DFT results

A neutral yttrium vacancy (V_Y) (next to 3 Sc and 9 Y) in Sc₂Y₃ in R3̄m (supercell of 35 atoms) was studied in HSE06, where its N(E) within ~0.4 eV of E_F equals 1.329 states/eV per atom.
Within r2SCAN+rVV10, a calcium dopant on a magnesium site (Ca_Mg) (next to 4 Mg and 12 Ni) in Mg₃Ni₈Y in R3m (on 1 of 12 sublattice sites) is found to have a N(E) within ~0.4 eV of E_F of 0.870 states/eV per atom.
An ultrathin sheet of titanium trisulfide (TiS₃) in Cmcm (3-layer stack) was studied in revTPSS, where its E_vac − E_CBM equals 5.09 eV.
CaIrTa in P4/nmm was studied in PBEsol, where its formation energy from the elements equals -0.37 eV per atom.
Within r2SCAN, a mercury dopant on a zinc site (Hg_Zn) in Rh₄ScZnZr₂ in R3̄m (on 1 of 4 sublattice sites) is found to have an a-axis lattice constant of 4.527 Å, a unit cell dimension c of 22.24 Å, an avg. dopant–NN distance (14 neighbors) of 2.982 Å and a relative change in volume per atom of 1.060 %.
Within r2SCAN+D3(BJ)-ATM, a neutral Ta vacancy (16-fold site) in Ta12V in R-3m (52-atom cell) is found to have a N(E) within ~0.4 eV of E_F of 0.939 states/eV per atom.
Within optB88-vdW, a neutral zirconium-on-niobium antisite (Zr_Nb) in N₄NbTiZr₂ in P6̄m2 (supercell of 72 atoms) is found to have a N(E) within ~0.4 eV of E_F of 0.379 states/eV per atom.
A neutral carbon vacancy (V_C) in C₂N₂TaZr₃ in R3̄m (supercell of 32 atoms) was studied in r2SCAN, where its average outward relaxation of the first-neighbor shell around the defect equals 0.070 Å and its largest displacement magnitude among host-lattice atoms equals 0.088 Å.
Within r2SCAN, a neutral chlorine vacancy (V_Cl) in AgCl₆Fr₂In in Fm3̄m (supercell of 40 atoms) is found to have an average outward relaxation of the first-neighbor shell around the defect of 0.059 Å and a largest displacement magnitude among host-lattice atoms of 0.154 Å.
antifluorite dimagnesium carbide was studied in HSE06, where its calculated largest eigenvalue gap in the neighborhood of the Fermi level equals 1.351 eV and its calculated HOMO-LUMO gap equals 1.351 eV.
a BaIr₂Sn₂(100) slab in P4/nmm (9.1 Å thick film) was studied in optB88-vdW, where its workfunction equals 3.71 eV.
A chlorine dopant on a bromine site (Cl_Br) (site 2 of 2) in ditellurium bromide (Te₂Br) in Pnma (on 1 of 16 sublattice sites) was studied in PET-MAD-S 1.6+D3(BJ) (machine-learned potential), where its ΔE_sub equals -0.12 eV.
Within PET-MAD-S 1.6 (machine-learned potential), Mo₅Nb₆W in Immm is found to have a mean atomic volume of 16.9 Å³ per atom.
Within r2SCAN, a titanium dopant on an indium site (Ti_In) (site 2 of 2) in In₃Te₄ in R3̄m (on 1 of 12 sublattice sites) (remark: doubtful: it includes the strain energy of another functional's geometry) is found to have a ΔE_sub of -0.65 eV.
NbPTi₂ in Cmcm was studied in PBEsol, where its bulk modulus K equals 178 GPa.
A neutral copper-on-silicon antisite (Cu_Si) (4-fold site) in Ca₂Cu₄Si₃Zn in P4̄m2 (supercell of 30 atoms) was studied in r2SCAN, where its N(E) within ~0.4 eV of E_F equals 0.401 states/eV per atom.